Simulation summary

- HfSiO4 (I41/amd), Fe on Hf's site, charge 0, spin 3, about C1 symmetry: PBEsol on HSE06 geometries (remark: the ground state is unsure; not a gapped ground state in this method) net spin on all the Fe atoms 4.12 electrons, net spin on all the Hf atoms 0.00 electrons, net spin on all the O atoms 1.85 electrons, net spin on all the Si atoms 0.03 electrons
- cubic Y2O3 (Ia-3), Fe-for-Y substitution, charge state -2, total spin 3/2, Y site with CN = 6 (avg. Y–O 2.28 Å), point group ≈ C1: PBEsol on HSE06 geometries net spin on all the Fe atoms 3.02 electrons, net spin on all the O atoms 0.12 electrons, net spin on all the Y atoms -0.14 electrons
- diamond-cubic Ge, Fe at an interstitial site, q = +1, S = 3/2, nearly C_3v, lattice parameters fixed at experimental values: DD-PBE0 on HSE06 geometries net spin on all the Fe atoms 2.67 electrons, net spin on all the Ge atoms 0.33 electrons